Computed values

| Compound | Symmetry | Functional | Result |
|---|---|---|---|
| monoclinic Sc4InN5 | #12 | r2SCANh | calculated min. direct gap 2.350 eV |
| trigonal In2PAs | #156 | DFT (LDA) | cell volume per atom 26 Å³ per atom |
| HgBe3S3Se | P3m1 | DFT-PBE | lowest zone-center optical phonon frequency (negative if imaginary) 39.20 cm⁻¹ |
| rhombohedral Mn2NiCu | #160 | DFT-PBEsol | cell volume per atom 11 Å³ per atom |